Simulation summary

AcAgOSe [P4/nmm]; HSE06; computed smallest direct gap 1.936 eV